According to DFT (r2SCAN), Ga7InMg4Te16 [P-4, no. 81] has a D_calc of 4.96 g/cm^3, an energy relative to the most stable decomposition products of 19 meV/atom and a cohesive energy per atom of 2.92 eV per atom.

At the DFT (r2SCAN) level, BCTi2 [P21/m, no. 11] shows a D_calc of 4.58 g/cm^3, an energy relative to the most stable decomposition products of 41 meV/atom, a cohesive energy per atom of 6.72 eV per atom and a DOS at E_F of 0.30 per eV per atom.

At the DFT (r2SCAN) level, SrAl2O4 [Pnma] shows a D_calc of 4.81 g/cm^3, an energy relative to the most stable decomposition products of 163 meV/atom and a cohesive energy per atom of 6.06 eV per atom.

According to DFT (r2SCAN), N20Ti19 [P-1, no. 2] has a D_calc of 5.25 g/cm^3, an energy relative to the most stable decomposition products of -4 meV/atom, a cohesive energy per atom of 6.65 eV per atom and a DOS at E_F of 0.36 per eV per atom.